Computed values

1. Sr2RuGa [R3m], +1.5% biaxial strain in the (0001) plane, other dimensions held: DFT-r2SCAN density of states within about 0.2 eV of the Fermi level 0.795 states/eV per atom, mean Fermi velocity 3.868 10⁵ m/s, energy relative to the unstrained cell 5.174 meV/atom, mean in-plane stress, positive in tension 1.601 GPa